Calculated properties

r2SCAN run on SrLa4Si3O13 in P63, no. 173 finished: Si–O nearest-neighbor distance = 1.62 Å, La–O nearest-neighbor distance = 2.32 Å, Sr–O nearest-neighbor distance = 2.53 Å
r2SCAN run on Ti5GaSb2 in I4/mcm, no. 140 finished: mean interband ε″ (800–2500 nm) = 36
r2SCAN run on Ir2MnAl in P4/mmm finished: fractional change in magnetic moment per fractional change in volume = 0.50, hydrostatic bulk modulus = 231 GPa
r2SCAN run on PdCu2Ag in Cmmm, no. 65 finished: CIELAB lightness L* = 84, CIELAB a* = 1, b* coordinate in CIELAB colour space = 6, CIELAB chroma C* = 6